Calculated properties

| compound | symmetry | case | functional | specific surface energy [J/m2] |
|---|---|---|---|---|
| TaNbO4 | I41md | (100) surface | r2SCAN meta-GGA | 1.07 |